Computed values

When TiSi3C4 (space group P-4m2) is calculated with M08-SO, the calculated Eg^dir is 4.852 eV.